r²SCAN run on AuCu3Zr4 (space group Pmm2, orthorhombic) finished: Zr 4d orbital occupancy per atom = 3.2, DOS-weighted average of E − E_F over occupied Zr 4d states = -1.78 eV, Cu 3d orbital occupancy per atom = 9.6, DOS-weighted average of E − E_F over occupied Cu 3d states = -3.47 eV, Au 5d orbital occupancy per atom = 9.5, DOS-weighted average of E − E_F over occupied Au 5d states = -5.70 eV
r²SCAN run on AlFe2CrC (space group P4/mmm, tetragonal) finished: C 2p orbital occupancy per atom = 3.4, DOS-weighted average of E − E_F over occupied C 2p states = -5.41 eV
r²SCAN run on BiPu3H3 (space group Pm-3n, cubic) finished: mean Bader basin volume V_Bader of Pu = 23.5 Å³, mean Bader basin volume V_Bader of Bi = 39.4 Å³, mean Bader basin volume V_Bader of H = 6.6 Å³
r²SCAN run on PtRu2Y4 (space group R-3m, rhombohedral) finished: interband contribution to ε_2 at 3 eV = 12, interband contribution to ε_2 at 5 eV = 9.3
r²SCAN+U+rVV10 shifted to the HSE06 gap run on C4H8O8V (space group Aea2, orthorhombic) finished: n_∞ = 1.61, optical permittivity ε_opt = 2.61, RI at 589 nm = 1.63, birefringence Δn at long wavelengths = 0.223, Δn at 589 nm = 0.236, Abbe number V_d = 49
r²SCAN+rVV10 run on ZrU2K3S6 (space group C2/m, monoclinic) finished: computed electronic band gap E_g with SOC included = 0.00 eV
r²SCAN run on Ir3VTi4 (space group I4/mmm, tetragonal) finished: atomic volume = 15 Å^3/atom
r²SCAN+U run on PuAcCs2O6 (space group Fm-3m, cubic) finished: max. atomic-sphere spin moment m_s = 1.31 μ_B